Calculated properties

wurtz-stannite Cu$_2$CdSiS$_4$, -1.5% [010] uniaxial strain; HSE06 hybrid DFT; theoretical band gap E$_g$: 2.33 eV [experimental value: unstrained Cu2CdSiS4 (orthorhombic, Pmn21): band gap = 2.45 eV]
NiAl3 (C2/m), +2% uniaxial strain along [100], other dimensions held; HSE06 hybrid DFT (remark: doubtful: it relaxed to a cell whose proportions differ from the given one's by over 8%); theoretical band gap E$_g$: 0.00 eV [experimental value: unstrained NiAl3 (Pnma): band gap = 0 eV (metallic, no gap)]
rhombohedral CsLaS$_2$ (R$\bar{3}$m, no. 166); PBEsol+SOC; theoretical band gap E$_g$: 2.29 eV
tetragonal BaCaSb (P4/nmm, no. 129); WC; theoretical band gap E$_g$: 0.00 eV
La2CoRh2Ni (C2/m), +1.6% uniaxial strain along [010]; GGA-PBEsol; theoretical band gap E$_g$: 0.00 eV
hawleyite (CdS), +1.5% [111] uniaxial strain; HSE06 hybrid DFT; theoretical band gap E$_g$: 2.08 eV [experimental value: unstrained CdS (sphalerite, F-43m): band gap = 2.42 eV (298 K)]
trigonal LiSrZnF$_6$ (P312, no. 149), +1.5% (0001) biaxial strain, out-of-plane dimension fixed; MN15-L; theoretical band gap E$_g$: 0.00 eV
cubic Hf$_3$TiZn$_4$ (Im$\bar{3}$m, no. 229); HSE06 hybrid DFT; theoretical band gap E$_g$: 0.00 eV